{"formula": "the gas-phase reaction GaH(NMe2)2 → Ga(NMe2)2 + H", "xc": "PBE0-D3(BJ)", "initial-state Ga-H bond length for the ligand that is lost [Å]": 1.542, "total Wiberg-Mayer bond order to the dissociating ligand": 0.93, "relaxed force constant of the dissociating bond [N/m]": 236, "Σq_Bader over the atoms of the leaving ligand, reactant state [e]": -0.38, "electronic dissociation energy to frozen fragments [kJ mol⁻¹]": 352}
{"formula": "gas-phase reaction GaHCl2 → GaCl2 + H", "xc": "PBE0-D3(BJ)", "initial-state Ga-H bond length for the ligand that is lost [Å]": 1.528, "total Wiberg-Mayer bond order to the dissociating ligand": 0.89, "relaxed force constant of the dissociating bond [N/m]": 253, "Σq_Bader over the atoms of the leaving ligand, reactant state [e]": -0.30, "electronic dissociation energy to frozen fragments [kJ mol⁻¹]": 326}